Simulation summary

compound & space group & case & method & remark & common logarithm of the equilibrium Br-to-host atom ratio in solid solution at 100 °C & common logarithm of the equilibrium Br-to-host atom ratio in solid solution at 400 °C & common logarithm of the equilibrium Br-to-host atom ratio in solid solution at 800 °C \\
\hline
cubic Rh & #225 & Br bound to a monovacancy, equilibrium vacancies, 1 bar Br2, compound formation excluded & DFT-r2SCAN & not checked against measurements & -42.9 & -25.3 & -17.1 \\